{"compound": "Th3P4-type Np3As4", "system": "Ti on the Np site, 16.7% Ti doping", "method": "r2SCAN", "density of states within about 0.4 eV of the Fermi level [states/eV per atom]": 0.752, "spin polarisation near the Fermi level [%]": 47.48, "net spin moment of the cell [μB]": 16.23, "largest spin moment on one atom [μB]": 3.498}